Calculated properties

SiCl2CH3* → SiClCH3* + Cl* on Mo(110) / optB88-vdW//rev-vdW-DF2 (remark: not checked against measurements) / reaction energy E$_{rxn}$, non-interacting separate adsorbates: -0.45 eV
bare α-Al2O3(0001), ordered monolayer of the phosphonic acid C11H25O4P (R-PO(OH)2 → RPO3H* + H*, R = 11-hydroxyundecyl, H* on a surface anion) / r2SCAN+rVV10 on rev-vdW-DF2 geometries (remark: this kind of calculation missed its lab check; at one density or more, protons moved, so the layer isn't quite the equation's product; at one density or more, includes a rearrangement of the surface) / optimal packing density among 2.56, 3.41 and 5.11 (lowest energy per molecule): 2.56 molecules/nm²
gaseous CuH(hfac), name: (hexafluoroacetylacetonato)hydridocopper / PBE0-D3(BJ)//ωB97X-D3(BJ) (remark: not checked against measurements) / VIE: 10.04 eV / AIE (cation rearranges): 7.33 eV
OH-terminated amorphous HfO$_{2}$ (6.7 OH nm⁻²), reaction O-H* + HfCp2Me2 → O-Hf(C5H5)2Me* + CH4 (HfCp2Me2 = bis(cyclopentadienyl)dimethylhafnium) at a full inhibitor layer of acetylacetone (enol) (bound by Hacac + OH* → C5H7O2* + H2O; 3.3 per nm²), less one molecule per cell,, slab cell with a surface area of 1.19 nm² / ωB97M-V//r2SCAN+rVV10 (remark: not checked against measurements; one patch of a glass that a learned potential made) / reaction energy with the products still adsorbed, referenced to the separated reactants: 0.06 eV
Si-terminated TiSi(210) (lattice parameters b < c < a) covered with atomic fluorine, lateral cell area: 0.97 nm² / rev-vdW-DF2 (remark: not checked against measurements; the surface itself rearranges; lies above a mixture of thinner and denser layers in rev-vdW-DF2) / E$_{f}$ per adsorbate at 14.4 nm⁻² (average, referenced to F$_{2}$(g)): -3.72 eV
thermal ALD of Rh on Rh(211) from Rh(C2H4)2Cp, then H2O, doses: 10 Pa for 2 s then 100 Pa for 10 s, with 5 s purges / a mean-field microkinetic model on RPBE//rev-vdW-DF2 (worse than guessing on published processes) (remark: this model missed its lab check; every site acts as a step edge in the model; the precursor already loosens a ligand as it lands; the model has no sink for the precursor's carbon, so any that stays limits growth; self-limited growth) / net Rh GPC at 300 °C: 0.73 atoms/nm² / net Rh GPC at 400 °C: 0.93 atoms/nm²
Ga1 N1, Li$_{Ga}$, lowest-energy configuration for each charge state / HSE06 (remark: not checked against measurements) / relaxation volume in charge state 0: 3.6 Å^3 / dE_f/dε for biaxial strain in the (001) plane, tension positive, q = 0: -88 meV/% / dE_f/dε for uniaxial stress ∥ [100] (ε > 0 in tension, q = 0, min. over orientations): -53 meV/% / rate of change of the formation energy with uniaxial-stress tensile strain along [100], q = 0, highest value over orientations: -18 meV/%
dissociative electron attachment to gas-phase RuCl(CO) yielding Ru(CO)⁻ + Cl / B2GP-PLYP-D3(BJ)//ωB97X-D3(BJ) (remark: not checked against measurements; a ground state's spin is unsure; spin-contaminated) / thermodynamic threshold energy at 0 K: 2.38 eV
reaction Ru(EtCp)2* + O* → Ru(cyclo[C(CHCH3)CHCHCHCH])(EtCp)* + OH* on Ru(0001) / harmonic transition-state theory on optB88-vdW//rev-vdW-DF2 (remark: the same calculation in rev-vdW-DF2 missed its lab check on barriers; no saddle, and the path may rise further) / lg(k$_{f}$/s⁻¹) at 200 °C, site-normalised, unit coverages: -1.5 / lg(k$_{f}$/s⁻¹) at 300 °C, site-normalised, unit coverages: 1.0 / lg(k$_{f}$/s⁻¹) at 400 °C, site-normalised, unit coverages: 2.8 / log10 of the reverse rate constant in s⁻¹ at 300 °C, per site at unit coverages: -9.4
tetragonal Mo1 Si2 [No. 139], free-standing (001) slab, 1.95 nm thick,, 15 atomic layers thick, Si surface and Mo subsurface layers on each side, 1.29 Å apart before relaxation / RPBE on rescaled r2SCAN geometries (remark: not checked against measurements) / per-atom excess energy E$_{exc}$ vs. bulk (0 K): 0.188 eV per atom / (E − E$_{bulk}$)/A at 0 K (A the nominal surface area): 2.17 J/m^2
an O vacancy near the interface of SiO2 on 4H-SiC(11-20), 4.9 Å into the amorphous SiO2 from interface 1, at a site bonded to 2 Si / HSE06 (remark: one site in one model; a metastable level; this method missed its lab check) / (+1/0) charge transition level above the VBM of 4H-SiC: 0.63 eV / +1/0 defect level measured down from the conduction-band bottom of 4H-SiC: 2.50 eV / trap energy E$_{T}$ − E$_{V}$ for the +1/0 transition, with respect to the a-SiO$_{2}$ valence band: 2.93 eV / depth of the (+1/0) defect level below the conduction band edge of amorphous SiO$_{2}$: 4.54 eV
Al-substituted HfO$_{2}$ in the tetragonal P42/nmc structure (6.25% of cation sites, filled layer by layer in adjacent planes normal to the polar phase's c axis) with charge-balancing vacancies on 1.56% of the O sublattice, no external stress, supercell composition Hf$_{30}$Al$_{2}$O$_{63}$ / LDA (remark: not checked against measurements; the tetragonal cell is distorted, and is tetragonal only on average) / pseudocubic short-axis length: 5.001 Å / middle pseudocubic lattice parameter: 5.024 Å / maximum pseudocubic lattice parameter: 5.094 Å